cubic Cd3MgO4 (Pm-3m) was studied in GGA-PBE (remark: doubtful: it includes the strain energy of another functional's geometry), where its MgO–CdO mixing energy (Fm-3m endmembers as reference) equals 84.58 meV per atom. Within MACE-MPA-0 (machine-learned potential), Pb2Cd2Se3S (I4/mmm) is found to have a heat of formation of -0.49 eV atom⁻¹.